monoclinic ordered In₀.₂₅Al₀.₅Ga₀.₂₅P₀.₂₅Sb₀.₇₅ [#8] by DFT-r2SCAN -> enthalpy of formation -0.28 eV per atom
Na3ScO3 [Pm-3m] by DFT-PBEsol -> average volume per atom 12.7 Å³/atom